[r²SCAN on HSE06 geometries] h-BN (P63/mmc), Be on B's site next to Si on B's site, at the measured lattice, charge +1, spin 1/2, about C1 symmetry, nucleus: N with 3 B at 1.42 to 1.45 Å, 2.45 Å from the atom with the most spin: quadrupolar coupling constant CQ for nitrogen-14 = -0.57 MHz, net unpaired spin inside the atomic Voronoi polyhedron = 0.045 electrons
[r²SCAN on HSE06 geometries] wurtzite AlN (P6₃mc), Mn replacing Al, charge +2, spin 1, about C3v symmetry, nucleus: N with 1 Mn at 1.81 Å and 3 Al at 1.97 to 1.98 Å, 1.81 Å from the atom with the most spin: quadrupolar coupling constant CQ for nitrogen-14 = 1.82 MHz, net unpaired spin inside the atomic Voronoi polyhedron = 0.005 electrons
[r²SCAN on HSE06 geometries] β-Si₃N₄, Hg replacing Si, charge -3, spin 1/2, about Cs symmetry, nucleus: N with 3 Si at 1.74 to 1.79 Å, 2.61 Å from the atom with the most spin (remark: this charge is never the stable one): quadrupolar coupling constant CQ for nitrogen-14 = -2.02 MHz, net unpaired spin inside the atomic Voronoi polyhedron = 0.089 electrons
[r²SCAN on HSE06 geometries] bixbyite In₂O₃, N–Al complex (N(O)–Al(In)), charge 0, spin 1/2, on the In site with 6 O at a mean 2.18 Å, about C1 symmetry, nucleus: N with 1 Al at 2.01 Å and 3 In at 2.16 to 2.47 Å, part of the defect and with the most spin: quadrupolar coupling constant CQ for nitrogen-14 = 5.29 MHz, net unpaired spin inside the atomic Voronoi polyhedron = 0.803 electrons
[r²SCAN on HSE06 geometries] sinoite (Si₂N₂O), Co replacing Si, charge 0, spin 5/2, about C1 symmetry, nucleus: N with 2 Si at 1.72 Å and 1 Co at 1.81 Å, 1.81 Å from the atom with the most spin: quadrupolar coupling constant CQ for nitrogen-14 = -0.37 MHz, net unpaired spin inside the atomic Voronoi polyhedron = 0.444 electrons
[r²SCAN on HSE06 geometries] wurtzite GaN (P63mc), Mn on Ga's site next to interstitial H, charge +1, spin 2, about Cs symmetry, nucleus: N with 4 Ga at 1.98 to 2.02 Å and 1 Mn at 2.43 Å, 2.43 Å from the atom with the most spin: quadrupolar coupling constant CQ for nitrogen-14 = 0.41 MHz, net unpaired spin inside the atomic Voronoi polyhedron = 0.076 electrons
[r²SCAN on HSE06 geometries] cubic Y₂O₃, N–N complex (N(O)–N(O)), charge +3, spin 1/2, about C1 symmetry, nucleus: N with 1 N at 1.18 Å and 3 Y at 2.42 to 2.78 Å, part of the defect, 1.18 Å from the atom with the most spin: quadrupolar coupling constant CQ for nitrogen-14 = 4.96 MHz, net unpaired spin inside the atomic Voronoi polyhedron = 0.422 electrons